Computed values

amorphous InGaZnO4 of low density (5.53 g/cm³), O atom (bonded to 2 In, 1 Ga and 1 Zn at 1.90 to 2.33 Å), defect-free, quenched sample 2 / LAK on r²SCAN geometries (remark: such values missed their lab check; a learned potential made the glass) / nuclear quadrupole coupling constant C_Q of ¹⁷O 2.62 MHz